First-principles data

Formula, System, Theory, Remark, Electronic reaction energy ΔEr [eV], Gibbs free energy change at 200 °C for gaseous reactants and products each at 1 bar [eV], Gibbs free energy change at 300 °C for gaseous reactants and products each at 1 bar [eV], Gibbs free energy change at 400 °C for gaseous reactants and products each at 1 bar [eV]
reaction Ru(acac)3(g) + 9/2 H2(g) → Ru(s) + 3 CH3CCH(g) + 3 C2H2(g) + 6 H2O(g), acac: acetylacetonate, r2SCAN+rVV10//rev-vdW-DF2, "this method missed its lab check, putting depositions too far uphill", 11.74, 6.00, 4.81, 3.63
reaction Mo(C6H6)2(g) + 3 (CH3)2NNH2(g) → Mo(s) + 3 CH3NCH2(g) + 9/2 C2H4(g) + 3 HCN(g), -, r2SCAN+rVV10//rev-vdW-DF2, "this method missed its lab check, putting depositions too far uphill", 5.73, -0.55, -1.71, -2.86
reaction RhF6(g) + 3 chd(g) → Rh(s) + 3 C6H6(g) + 6 HF(g), "chd: 1,3-cyclohexadiene", optB88-vdW//rev-vdW-DF2, "this method missed its lab check, putting depositions too far uphill", -7.61, -11.02, -11.68, -12.35
reaction IrF6(g) + (CH3)2NNH2(g) → Ir(s) + 2 HCN(g) + 6 HF(g), -, r2SCAN+rVV10//rev-vdW-DF2, "this method missed its lab check, putting depositions too far uphill", -2.48, -7.09, -7.96, -8.84